Calculated properties

Zn2LiBO4 (Pc); r2SCAN meta-GGA; effective mass of electrons 0.42 m₀